{"formula": "wurtzite AlN", "sg": "P63mc", "case": "B on Al's site next to a vacancy of Al, charge 0, spin 3/2, about C1 symmetry, nucleus: Al with 4 N at 1.86 to 1.93 Å, 3.57 Å from the atom with the most spin", "xc": "DFT-HSE06", "remark": "the isotropic part lacks core polarization", "²⁷Al principal hyperfine constant Aii (smallest in magnitude) [MHz]": -8.02, "principal ²⁷Al hyperfine coupling of second-largest magnitude [MHz]": -9.06, "principal ²⁷Al hyperfine coupling of largest magnitude [MHz]": -9.23}
{"formula": "alpha-Al₂O₃", "case": "Cl substitutional on O complexed with a vacancy on the O sublattice, charge 0, spin 1/2, about C1 symmetry, nucleus: Al with 5 O at 1.82 to 2.06 Å, 2.56 Å from the atom with the most spin", "xc": "DFT-HSE06", "remark": "the isotropic part lacks core polarization", "²⁷Al principal hyperfine constant Aii (smallest in magnitude) [MHz]": 434, "principal ²⁷Al hyperfine coupling of second-largest magnitude [MHz]": 435, "principal ²⁷Al hyperfine coupling of largest magnitude [MHz]": 501}